At the PET-OMAD-S (machine-learned potential) level, wurtzite carborundum(11-20) (slab thickness 4.6 Å, H-passivated) shows a γ (relative to bulk and molecular H2) of -0.026 J m⁻².
According to rSCAN, orthorhombic ordered Sn0.25Si0.75(0 1 0) (space group Fmm2, no. 42) (slab thickness 19.3 Å, H-passivated) (remark: doubtful: it includes the strain energy of another functional's geometry) has a γ (relative to bulk and molecular H2) of 0.271 J m⁻².